crystal	space group	case	method	average Al 2p3/2 binding energy (core-hole method) [eV]	range of Al 2p3/2 core-level binding energies across sites [eV]
Al₁₆Fe₇Nb₆	No. 225	element: Al	r²SCAN, with a core hole	71.87	0.68